DFT results

1. fluorite-type strontium fluoride, (110) facet, slab thickness = 10.0 Å: DFT-PBEsol EA 0.81 eV
2. LuH3O3 (P63), Ca-on-Lu substitution, 1 out of 4: DFT-PBEsol (remark: doubtful: the moment doesn't fit the electron count, so bands are partly filled on this k-mesh) net spin magnetic moment per cell 0.579 Bohr magnetons, highest spin moment of any atom 0.042 Bohr magnetons
3. rhombohedral perovskite BiAlO3, (11-20) facet, slab thickness = 8.0 Å: DFT-PBEsol EA 3.64 eV
4. rutile vanadium dioxide, (001) facet, slab thickness = 5.6 Å: DFT-PBEsol workfunction 4.80 eV; vs lab value: VO2 (P21/c): work function = 4.81 eV
5. ordered Hf0.25Ti0.75Si (Pm): DFT-r2SCAN lattice constant a 5.059 angstrom, unit-cell parameter b 3.666 angstrom, c lattice constant 6.614 angstrom, angle between the a and c axes of the conventional cell 90.50 °
6. Li4AlTaO6 (Amm2), (010) facet, slab thickness = 5.2 Å: DFT (LDA) calculated energy gap 3.05 eV
7. L11 NiCu (R-3m): DFT-PBEsol volume 10.8 Å³ per atom
8. Ga2AlP2As (P3m1), Si-on-As substitution, 1 out of 4: DFT-PBE (remark: doubtful: the moment doesn't fit the electron count, so bands are partly filled on this k-mesh) net spin magnetic moment per cell 0.545 Bohr magnetons, highest spin moment of any atom 0.077 Bohr magnetons
9. CdZn2S2Se (P3m1), neutral S vacancy (next to 1 Cd and 3 Zn), 24-atom cell: PBE0@PBE calculated max. energy gap near EF 2.503 eV, calculated E_gap (HOMO-LUMO) 2.503 eV
10. LiCu2P2 (I4/mmm), neutral Cu-on-Li antisite defect, 25-atom supercell, referenced to the pure elements: DFT-PBE E_form 1.87 eV
11. ordered In0.5Ga0.5Te (R-3m): DFT-PBE average DOS within approximately ±0.2 eV of the Fermi level 0.407 states/eV per atom, mean Fermi velocity ⟨vF⟩ 9.587 10⁵ m/s
12. Li3Ag2F5 (Immm): DFT-PBE (remark: doubtful: it includes the strain energy of another functional's geometry) enthalpy of formation -2.32 eV atom⁻¹
13. La3Sc, (0001)-cut slab, thickness ~8 Å, Lu replacing the outermost La atoms: DFT (LDA) (remark: doubtful) average DOS within approximately ±0.2 eV of the Fermi level 2.047 states/eV per atom
14. brizziite (sodium antimonate), (11-20) facet, slab thickness = 8.0 Å: DFT-PBEsol calculated energy gap 1.95 eV; vs lab value: bulk NaSbO3 (ilmenite, R-3): band gap = 3.6 eV
15. Na3YIn2S6 (C2/m): DFT-PBE calculated energy gap 2.14 eV
16. Janus SnSSe (P3m1), sheet, 4 layers: PBE+D3(BJ) nearest-neighbor distance averaged over all atoms 2.642 angstrom, geometric thickness (center to center of the outermost atoms) 20.89 angstrom, average layer-to-layer distance 5.938 angstrom
17. anti-CdI2-type dititanium oxide: DFT-PBE average DOS within approximately ±0.4 eV of the Fermi level 0.432 states/eV per atom
18. ScInAl2O6 (R3): PW91 enthalpy of formation -2.76 eV atom⁻¹
19. HfNb2CN2 (P-3m1), Zr-on-Nb substitution, 25% Zr doping: DFT-PBEsol lattice constant a 3.170 angstrom, c lattice constant 7.744 angstrom, avg. dopant–NN distance (6 neighbors) 2.295 angstrom, volumetric strain based on volume per atom 2.197 %
20. ordered Si0.5Ge0.5C (P-4m2), (100) facet, 11.0 Å slab, dangling bonds saturated with H: DFT-PBEsol E_surf with the bulk solid and H2 molecules as reference states -0.205 J/m2
21. KAg3Se2 (C2/m): PBE+D3 (remark: doubtful: it includes the strain energy of another functional's geometry) enthalpy of formation -0.40 eV atom⁻¹
22. GeSSe (P3m1), sheet, 1 layer: r2SCAN+D3(BJ) (remark: doubtful) VBM depth below vacuum 6.28 eV
23. MgZnNF (P-6m2), (11-20) facet, slab thickness = 7.0 Å: DFT-PBEsol calculated energy gap 1.42 eV
24. TiPtSi2, (010) film, about 9 Å thick (on the ordered crystal's own axes): DFT-PBE workfunction 4.76 eV